First-principles data

[r2SCAN+U] NbCe₄O₁₀ [R3̄m]: mean atomic volume = 12.9 A^3/atom
[r2SCAN] Zn₂MgSrGe₂ [P3̄m1]: bare conduction-electron plasma energy E_p = 1.81 eV, smallest eigenvalue of the unscreened plasma frequency tensor = 1.08 eV, energy of the lowest plasmon mode = 12.90 eV, opaque-surface solar absorptance α_sol = 49 %, luminous transmittance T_lum for a 10 nm thin film = 15 %, spectral width of the hyperbolic regime = 0.00 eV
[r2SCAN+rVV10 shifted to the HSE06 gap] MnCd₂Se₃ [Cc]: long-wavelength limit of the optical refractive index n_∞ = 2.44, optical dielectric constant = 5.93, real part of the complex refractive index at 589 nm = 2.76, long-wavelength birefringence = 0.003, birefringence at a wavelength of 589 nm = 0.032, direct optical absorption onset E_onset at 1 μm⁻¹ = 2.09 eV
[HSE06] GaBiTe₂ [R3̄m]: calculated bandgap = 0.32 eV
[r2SCAN] RbSbO₅H₄ [P1̄]: conduction-band density-of-states effective mass = 0.49 m₀, electron effective density of states (Nc) at 300 K = 8.6e+18 cm⁻³, CB1–CB2 separation = 2.20 eV, m_h = 21 m₀, density of states effective mass of holes = 22 m₀, 300 K effective density of valence-band states N_V = 2.5e+21 cm⁻³
[r2SCAN+U] Fe₄MnSr₅O₁₀ [Fmmm]: closest Mn–O contact distance = 1.91 Å, closest Fe–O contact distance = 1.97 Å, closest Sr–O contact distance = 2.64 Å
[r2SCAN] YCo4Ge6 [I-42m]: mean Bader charge on yttrium atoms = 1.73 e, mean Bader charge on cobalt atoms = -0.34 e, mean Bader charge on germanium atoms = -0.06 e
[r2SCAN] InCuPtZr [F4̄3m]: reflectivity at 450 nm = 45 %, reflectivity at 550 nm = 44 %, reflectivity at 633 nm = 49 %, reflectivity at 650 nm = 53 %
[r2SCAN] omega-Zr: Bader volume averaged over Zr sites = 23.1 Å³
[r2SCAN+rVV10] C₂₄H₁₆Cu₄N₃₀ [P1̄]: valence-band hole effective mass at an angle of 4° to a = 14 m₀, m_h at 8° to the (001) plane normal = 49 m₀
[r2SCAN] TiRuSi [Pnma]: imaginary part of the interband dielectric function at 3 eV = 18, imaginary part of the interband dielectric function at 5 eV = 10
[r2SCAN] ScBiO₃ [P2₁/c]: elastic constant C11 = 104 GPa, elastic constant C12 = 48.3 GPa, elastic constant C13 = 66.0 GPa, elastic constant C22 = 160 GPa, elastic constant C23 = 49.3 GPa, elastic constant C33 = 168 GPa
[r2SCAN] (H3O)BePO4 [Pna21]: energy offset between the first and second valence bands = 0.00 eV
[r2SCAN+rVV10] PdTiSe2 [C2/m]: in-plane m_e* = 1.1 m₀, conduction-band density-of-states effective mass = 2.1 m₀, electron effective density of states (Nc) at 300 K = 7.5e+19 cm⁻³, CB1–CB2 separation = 0.11 eV, m_h = 0.60 m₀, hole eff. mass (in-plane) = 0.47 m₀
[r2SCAN] Sn₂Sc₅Ge₂ [Cmce]: imaginary part of the interband dielectric function at 0.5 eV = 28, imaginary part of the interband dielectric function at 0.75 eV = 37, imaginary part of the interband dielectric function at 1 eV = 33, imaginary part of the interband dielectric function at 1.25 eV = 22, imaginary part of the interband dielectric function at 1.5 eV = 18, imaginary part of the interband dielectric function at 2 eV = 16
[HSE06] SnNi₅Te₂ [I4/mmm]: size of the largest magnetic moment inside any nickel atomic sphere = 0.52 Bohr magnetons